First-principles data

| formula | symmetry | system | theory | remark | surface energy σ [J/m²] | expt. |
|---|---|---|---|---|---|---|
| ordered GaAs$_{0.5}$Sb$_{0.5}$ | P3m1 | (11$\bar{2}$0) facet, d$_{slab}$ = 8.5 Å | MACE-MPA-0 (machine-learned potential) | - | 0.38 | - |
| Na$_{4}$IrO$_{4}$ | I4/m | (001) facet, d$_{slab}$ = 4.7 Å | DFT (PBE) | doubtful: it includes the strain energy of another functional's geometry | 0.45 | - |
| Nb2O5 | Pmmn | (010) surface, 19.3 Å film | r²SCAN+D3(BJ) | - | 0.93 | - |
| PbF2 | Fm-3m | (111) surface, 6.9 Å film | PW91 | doubtful: it includes the strain energy of another functional's geometry | 0.18 | - |
| Zn$_{5}$S$_{2}$Se$_{2}$Te | R3m | (11$\bar{2}$0) facet, d$_{slab}$ = 6.1 Å | MACE-MPA-0 (machine-learned potential) | - | 0.28 | - |
| tetragonal sodium borohydride | P4$_{2}$/nmc | (001) facet, d$_{slab}$ = 8.7 Å | PET-OMat-S (machine-learned potential) | - | 0.12 | - |
| ordered Hf$_{0.8}$Ti$_{0.2}$C | C2/m | (100) facet, d$_{slab}$ = 4.6 Å | PET-MAD-S 1.6 (machine-learned potential) | - | 4.36 | - |
| LaHg2 | P6/mmm | (11-20) surface, 5.0 Å film | PET-MAD-S 1.6 (machine-learned potential) | - | 0.73 | - |
| SnGeSb$_{2}$Te$_{5}$ | Cm | (010) facet, d$_{slab}$ = 6.2 Å | DFT (r2SCAN) | doubtful: it includes the strain energy of another functional's geometry | 0.11 | - |
| Ti$_{2}$CN | P$\bar{3}$m1 | (10$\bar{1}$0) facet, d$_{slab}$ = 10.4 Å | MACE-MPA-0 (machine-learned potential) | - | 2.75 | - |
| LiAsSe2 | C2/m | (110) surface, 10.8 Å film | DFT (r2SCAN) | doubtful: it includes the strain energy of another functional's geometry | 0.09 | - |
| K$_{2}$PdC$_{2}$ | P$\bar{3}$m1 | (11$\bar{2}$0) facet, d$_{slab}$ = 7.8 Å | DFT (LDA) | - | 0.50 | - |
| h-MgO | P63/mmc | (11-20) surface, 5.2 Å film | DFT (PBE) | doubtful: it includes the strain energy of another functional's geometry | 1.13 | MgO (Fm-3m): surface energy 1.2 J/m² (single crystal, solid-vapour) |
| MgZnO2 | Pmc21 | (010) surface, 16.8 Å film | DFT (r2SCAN) | doubtful: it includes the strain energy of another functional's geometry | 1.42 | - |
| CsCl-type cesium iodide | - | (110) facet, d$_{slab}$ = 6.4 Å | DFT (r2SCAN) | doubtful: it includes the strain energy of another functional's geometry | 0.13 | - |
| MgFeF$_{4}$ | Cmmm | (100) facet, d$_{slab}$ = 13.3 Å | DFT (PBEsol) | - | 0.51 | - |
| AgCuCl$_{2}$ | P3m1 | (11$\bar{2}$0) facet, d$_{slab}$ = 5.9 Å | DFT (PBEsol) | doubtful: it includes the strain energy of another functional's geometry | 0.02 | - |
| wurtzite ZnTe | P63mc | (11-20) surface, 10.7 Å film | DFT (PBEsol) | - | 0.30 | ZnTe (F-43m): surface energy 0.56 J/m² ((110) face, fracture energy, fracture experiments) |
| chalcopyrite zinc tin antimonide | - | (110) facet, d$_{slab}$ = 8.9 Å | r²SCAN+rVV10 | doubtful: it includes the strain energy of another functional's geometry | 0.65 | - |
| ordered PtGe$_{0.5}$Si$_{0.5}$ | P2$_{1}$/m | (010) facet, d$_{slab}$ = 5.5 Å | PET-OMat-S (machine-learned potential) | - | 1.16 | - |
| barium disulfide | Cmcm | (001) facet, d$_{slab}$ = 12.0 Å | PET-OMat-S (machine-learned potential) | - | 0.29 | - |
| fcc Ir | Fm-3m | (001) surface, 7.7 Å film | DFT (PBEsol) | - | 3.33 | - |
| Zr$_{2}$IrAuSn$_{2}$ | R3m | (11$\bar{2}$0) facet, d$_{slab}$ = 4.5 Å | DFT (r2SCAN) | doubtful: it includes the strain energy of another functional's geometry | 1.63 | - |
| Ir$_{4}$ZnAlB$_{4}$ | C2/m | (110) facet, d$_{slab}$ = 8.5 Å | DFT (PBE) | doubtful: it includes the strain energy of another functional's geometry | 2.46 | - |
| MgSnO$_{2}$ | P2$_{1}$/m | (010) facet, d$_{slab}$ = 7.1 Å | DFT (PBEsol) | - | 0.79 | - |
| Ga$_{3}$PAsSb | P3m1 | (11$\bar{2}$0) facet, d$_{slab}$ = 6.1 Å | DFT (r2SCAN) | doubtful: it includes the strain energy of another functional's geometry | 0.66 | - |
| HgZnSeTe | R3m | (11-20) surface, 6.6 Å film | CHGNet 0.3.0 (machine-learned potential) | - | 0.08 | - |
| ordered W$_{0.5}$Mo$_{0.5}$Si$_{2}$ | P4/mmm | (110) facet, d$_{slab}$ = 6.8 Å | DFT (LDA) | - | 2.54 | - |
| NiFe | Pmmn | (100) facet, d$_{slab}$ = 5.0 Å | DFT (LDA) | - | 3.37 | - |
| titanium dioxide | Pnma | (001) facet, d$_{slab}$ = 13.5 Å | Buckingham (force field) | - | 0.74 | TiO2 (rutile, P42/mnm): mean surface energy 2.2 J/m² (anhydrous surface) |
| Ru$_{2}$Pt | Immm | (001) facet, d$_{slab}$ = 12.4 Å | r²SCAN+D3(BJ)-ATM | doubtful: it includes the strain energy of another functional's geometry | 3.63 | - |
| beta-germanium nitride | P6$_{3}$/m | (0001) facet, d$_{slab}$ = 4.6 Å | PET-OMat-S (machine-learned potential) | - | 2.00 | - |